First-principles data

compound & space group & case & functional & remark & M_tot per cell [Bohr magnetons] & largest atomic spin magnetic moment [Bohr magnetons] \\
\hline
InGa3Te2Se2 & P3m1 & In_Te× (next to 3 Ga), cell size N_atoms = 32 & RPBE+D3 & doubtful & 0.356 & 0.025 \\
alpha-lithium aluminium oxide & R-3m & V_Al×, cell size N_atoms = 64 & r2SCAN meta-GGA & - & 3 & 0.371 \\